Computed values

With DFT-r2SCAN, we obtain for interstitial hydrogen near the interface of an Al₂O₃ layer on As-terminated GaAs(001) (4.4 Å into the amorphous Al2O3 from interface 1, the upper As-terminated (001) face of GaAs against Al2O3, bonded to 1 O at charge +1, bonded to 1 Al at charge -1) (remark: one site in one model; shallow levels aren't counted; its depth differs with its charge) an equilibrium defect charge state across the full band gap of GaAs of -1 e.